First-principles data

Within DFT (r2SCAN), a (110) slab of Ga5MnV in Cmmm, No. 65 is found to have a work function of 4.40 eV.

A (001) slab of Zn5Pd6Mn in Cmmm, No. 65 was studied in DFT (r2SCAN), where its work function equals 4.05 eV.

Within DFT (r2SCAN), a (110) slab of Zr3S in P42/n, No. 86 is found to have a work function of 3.13 eV.

Within r2SCAN+rVV10, the (023) surface of Sm4InS2 in Cmcm is found to have a work function of 2.96 eV.

A (11-22) slab of hexagonal tantalum disilicide was studied in DFT (r2SCAN), where its work function equals 4.56 eV. As measured, TaSi2 (P6222) has a work function of 4.71 eV (298 K).

Within DFT (r2SCAN), the (201) surface of Ho4BS3 in Cmmm is found to have a work function of 2.92 eV.

A (110) slab of CdSc3N in Pm-3m, No. 221 was studied in DFT (r2SCAN), where its work function equals 2.69 eV.

Within DFT (r2SCAN), a (110) slab of Au2Y5 in C2/c, No. 15 is found to have a work function of 3.01 eV.

Within DFT (r2SCAN), a (110) slab of Pt8Zr in I4/mmm, No. 139 is found to have a work function of 5.39 eV.

The (20-1) surface of Li2Nd3In4 in C2/m was studied in DFT (r2SCAN), where its work function equals 2.51 eV.

A (001) slab of Cr2V3 in I4/mmm, No. 139 was studied in DFT (r2SCAN), where its work function equals 3.39 eV.

Within DFT (r2SCAN), a (311) slab of Os2TaMg in Fm-3m, No. 225 is found to have a work function of 3.93 eV.

A (110) slab of TaGe in Pnma, No. 62 was studied in DFT (r2SCAN), where its work function equals 4.53 eV.

Within DFT (r2SCAN), a (321) slab of A15 PtNb3 in Pm-3n, No. 223 is found to have a work function of 3.93 eV.

A (20-1) slab of Sn2MnLu2 in C2/m, No. 12 was studied in DFT (r2SCAN), where its work function equals 3.46 eV.

Within DFT (r2SCAN), a (112) slab of AlNi3Sc3 in Cmcm, No. 63 (without spin polarization) is found to have a work function of 3.71 eV.